DFT-PBEsol predicts that CuSbF4 [Cmmm] (at 6 GPa) (remark: doubtful) has an average DOS within approximately ±0.2 eV of the Fermi level of 0.483 states/eV per atom.

PBE+D3(BJ) predicts that Li3N-type sodium nitride (remark: doubtful) has an average DOS within approximately ±0.2 eV of the Fermi level of 0.089 states/eV per atom.

PBE+D3(BJ) gives VSnS2Se2 [P3m1] (under biaxial strain of +1.5% in the (0001) plane) an average DOS within approximately ±0.2 eV of the Fermi level of 0.299 states/eV per atom, a spin polarization around the Fermi energy of 81.00 %, a largest single-site spin moment (m_max) of 1.167 μ_B, an elastic strain energy of 4.088 meV/atom and a mean in-plane stress σ∥ (positive = tensile) of 2.054 GPa.

DFT-PBEsol predicts that HfNbCN [R3m] has an average DOS within approximately ±0.2 eV of the Fermi level of 0.326 states/eV per atom and a ⟨vF⟩ of 6.796 10⁵ m/s.

PBE+D3 gives Zn3Sn [I4/mmm] an average DOS within approximately ±0.2 eV of the Fermi level of 0.358 states/eV per atom and a ⟨vF⟩ of 13.56 10⁵ m/s.

WC predicts that Co2AgAl [P-6m2] has an average DOS within approximately ±0.2 eV of the Fermi level of 1.215 states/eV per atom, a ⟨vF⟩ of 2.136 10⁵ m/s, a spin polarization around the Fermi energy of -57.58 % and a largest single-site spin moment (m_max) of 1.128 μ_B.

DFT-PBEsol predicts that AuInSn2 [P-3m1] has an average DOS within approximately ±0.2 eV of the Fermi level of 0.374 states/eV per atom and a ⟨vF⟩ of 9.282 10⁵ m/s.

DFT-PBE predicts that MoReSSe3 [P3m1] has an average DOS within approximately ±0.2 eV of the Fermi level of 0.568 states/eV per atom, a spin polarization around the Fermi energy of 6.94 % and a largest single-site spin moment (m_max) of 0.163 μ_B.

DFT (LDA) predicts that PdCuAuBi [F-43m] (pressurized to 5 GPa) has an average DOS within approximately ±0.2 eV of the Fermi level of 0.253 states/eV per atom and a ⟨vF⟩ of 8.986 10⁵ m/s.

DFT-r2SCAN gives Mo3IrCuAl3 [P3m1] an average DOS within approximately ±0.2 eV of the Fermi level of 0.468 states/eV per atom.

revPBE predicts that indium monotelluride [Fm-3m] (under biaxial strain of +0.5% in the (001) plane) has an average DOS within approximately ±0.2 eV of the Fermi level of 0.436 states/eV per atom.

r²SCAN+rVV10 gives HfWS5 [I4mm] (at 3 GPa) an average DOS within approximately ±0.2 eV of the Fermi level of 0.434 states/eV per atom.

LAK predicts that TiTaSiGe [Pmmn] has an average DOS within approximately ±0.2 eV of the Fermi level of 0.409 states/eV per atom.

DFT-PBE gives Fe2Pt3Ni3 [Pmmm] an average DOS within approximately ±0.2 eV of the Fermi level of 0.871 states/eV per atom, a spin polarization around the Fermi energy of -52.62 % and a largest single-site spin moment (m_max) of 3.051 μ_B.

MS2 gives LaO [Fm-3m] (on the lattice of CeO) an average DOS within approximately ±0.2 eV of the Fermi level of 0.419 states/eV per atom and a ⟨vF⟩ of 8.147 10⁵ m/s.

LAK gives W4MoCAs4 [P3m1] (under biaxial strain of -0.75% in the (11-20) plane) an average DOS within approximately ±0.2 eV of the Fermi level of 0.347 states/eV per atom.

LAK gives BaHg2As2 [I4/mmm] (+2.4% strain along [110], no Poisson relaxation) an average DOS within approximately ±0.2 eV of the Fermi level of 0.334 states/eV per atom.

DFT-PBEsol gives TiWGe [P-62m] (pressurized to 3 GPa) an average DOS within approximately ±0.2 eV of the Fermi level of 0.877 states/eV per atom.

DFT-PBEsol gives Cu3Bi [Fm-3m] an average DOS within approximately ±0.2 eV of the Fermi level of 0.339 states/eV per atom and a ⟨vF⟩ of 7.819 10⁵ m/s.

DFT (LDA) predicts that RuCoNi [I4mm] has an average DOS within approximately ±0.2 eV of the Fermi level of 1.417 states/eV per atom, a ⟨vF⟩ of 2.988 10⁵ m/s, a spin polarization around the Fermi energy of -6.25 % and a largest single-site spin moment (m_max) of 0.748 μ_B.

Experimentally, unstrained CoFe (CuZn type, Pm-3m) has an ordered moment of 3 μB (for Fe, ordered state). rSCAN predicts that CoFe [Cmmm] (+0.75% uniaxial strain along [001]) has an average DOS within approximately ±0.2 eV of the Fermi level of 0.516 states/eV per atom, a ⟨vF⟩ of 5.545 10⁵ m/s, a spin polarization around the Fermi energy of -48.57 % and a largest single-site spin moment (m_max) of 2.778 μ_B.

DFT (LDA) gives SnTiS2Te2 [Pm] an average DOS within approximately ±0.2 eV of the Fermi level of 0.343 states/eV per atom.

DFT-PBEsol gives cubic magnesium stannide (in the Mg2Pb lattice) an average DOS within approximately ±0.2 eV of the Fermi level of 0.090 states/eV per atom.

DFT-PBE gives InBSb2 [P-4m2] (under biaxial strain of +3% in the (100) plane) an average DOS within approximately ±0.2 eV of the Fermi level of 0.262 states/eV per atom and a ⟨vF⟩ of 5.627 10⁵ m/s.